Computed values

Crystal; Symmetry; Functional; Bulk elastic modulus [GPa]
LiBa2GaS4; P21/m; r2SCAN+rVV10; 47
MnOSe; Pnma; r2SCAN+rVV10; 47
NdS2; P21/c; r²SCAN; 80
Sc2Si; P-62m; r²SCAN; 86
Cu3Au4Zn2; C2/m; r²SCAN; 149
ZnNiF4; P-1; r2SCAN+U; 88
MgCoNiGa; F-43m; r²SCAN; 127
Rb2H7P3O9; P-1; r²SCAN; 16
Cu6SnO8; Fm-3m; r²SCAN; 150
Mg2In4Bi3; P-1; r2SCAN+rVV10; 39
scheelite-type NH4TcO4; -; r2SCAN+rVV10; 28
C11H18N2Sn; P-1; r2SCAN+rVV10; 12
Sc3Ge2; R-3; r²SCAN; 80
Ni5As; C2/m; r²SCAN; 196
Sr2NiPt2; Immm; r²SCAN; 82
ZrSeS2; P21/m; r2SCAN+rVV10; 39
Sr2Pd2Ge; Fdd2; r²SCAN; 57
Y3CoAg; P-1; r²SCAN; 54
SrIrPtAl2; P4/nmm; r²SCAN; 110
MgAuAl; Pnma; r²SCAN; 94
Ni2VTe2Se; P21/m; r2SCAN+rVV10; 32
LaYPd4Al2; P-6m2; r²SCAN; 100
SrIrGa; P4/nmm; r²SCAN; 45
Zr6Ga2C; P21/c; r²SCAN; 107